Formula; Space group; Case; Functional; Magnetization M [Bohr magnetons per atom]
Mg3ZnV2O8; R-3m; -1.2% uniaxial strain along [0001]; r2SCAN meta-GGA; 0.1
AlB2-type chromium diboride; -; -; PBEsol+SOC; 0.2
tetragonal YMn2C2; I4/mmm, tetragonal; FM spin arrangement; TASK; 0.5
orthorhombic LiMgFeO3; Imm2, orthorhombic; +1.5% uniaxial deformation along [001], cell otherwise fixed; HSE06 hybrid DFT; 0.0